Calculations on Cu2AgTaSSe3 [Cm] with DFT (r2SCAN) yield a mean distance from Ag to its 4 nearest neighbours of 2.638 Å and a mean distance from Cu to its 4 nearest neighbours of 2.412 Å.